Computed values

r2SCAN gives NbP (I4$_1$md) (structure type NbAs, tensile axis ∥ [001], other σ$_{ij}$ = 0) an interatomic distance of the most elongated Nb-P neighbor pair at 27.5% strain in tension of 2.842 angstrom, an interatomic distance of the most elongated Nb-P neighbor pair at 30% strain in tension of 2.886 angstrom, an interatomic distance of the most elongated Nb-P neighbor pair at 32.5% strain in tension of 2.929 angstrom, an interatomic distance of the most elongated Nb-P neighbor pair at 35% strain in tension of 2.976 angstrom and an interatomic distance of the most elongated Nb-P neighbor pair at 37.5% strain in tension of 3.024 angstrom.